compound  symmetry  functional  computed direct gap Eg^dir [eV]
PdRb2P2  Cmcm  hybrid DFT (HSE06)  2.00
LiReO4  F-43m  hybrid DFT (HSE06)  6.14
Ba4Se4H2F4  I4/mmm  hybrid DFT (HSE06)  2.57
Li8N2Te  I41md  DFT (r2SCAN)  3.22